{"compound": "B11 TiAg", "space_group": "P4/nmm", "system": "+3.6% shear strain between [100] and [001]", "method": "DFT-HSE06", "calculated band gap [eV]": 0.0}
{"compound": "AlPbO3", "space_group": "P-31m", "system": "-0.5% uniaxial strain along [11-20]", "method": "DFT-HSE06", "calculated band gap [eV]": 1.5}
{"compound": "MoNiCu", "space_group": "P-6m2", "method": "EAM (force field)", "elastic constant C44 [GPa]": 23.63, "Poisson's ratio (Hill average)": 0.340, "longitudinal speed of sound in a polycrystal [km/s]": 4.562, "transverse speed of sound in a polycrystal [km/s]": 2.244, "elastic Debye temperature [K]": 314.8}
{"compound": "InAl2As3", "space_group": "P3m1", "method": "DFT-PBEsol", "formation energy [eV per atom]": -0.3}